First-principles data

At the HSE06-D3(BJ)//r2SCAN+rVV10 level, the reaction [C2H2N3]* + HfCp(NMe2)3 → NMe2* + [C2H2N3]Hf(C5H5)(NMe2)2* (HfCp(NMe2)3 = (cyclopentadienyl)tris(dimethylamido)hafnium) at a full inhibitor layer of 1,2,4-triazole (bound by triazole + OH* → C2H2N3* + H2O; 4.2 per nm²) on amorphous HfO2 with 6.7 OH/nm² (surface cell area 1.19 nm²) (remark: not checked against measurements; one patch of a glass that a learned potential made) shows a ΔE, separated reactants → adsorbed products of -0.57 eV. At the optB88-vdW//r2SCAN+rVV10 level, the reaction Ru(tmm)(CO)3 → Ru(tmm)(CO)2* + CO* (Ru(tmm)(CO)3 = tricarbonyl(trimethylenemethane)ruthenium) at a full inhibitor layer of acetone (bound by acetone → C3H5O* + ½ H2; 4.4 per nm²) on bare Ru(0001) surface (surface cell area 1.57 nm²) (remark: not checked against measurements; the inhibitors move aside, over an unknown barrier) shows a ΔE, separated reactants → adsorbed products of -2.00 eV. According to HSE06-D3(BJ)//r2SCAN+rVV10, the reaction O-H* + Ta(NtBu)(NMe2)3 → O-Ta(NtBu)(NMe2)2* + HNMe2 (Ta(NtBu)(NMe2)3 = (tert-butylimido)tris(dimethylamido)tantalum) at a full inhibitor layer of (dimethylamino)trimethylsilane (bound by SiMe3(NMe2) + H* → SiC3H9* + C2H7N; 2.8 per nm²) on amorphous SiO2 with 4.1 OH/nm² (surface cell area 1.45 nm²) (remark: not checked against measurements; one patch of a glass that a learned potential made; the slab has a lower form) has a ΔE, separated reactants → adsorbed products of 0.66 eV and a reaction energy from the separated reactants to the separated products of 0.76 eV.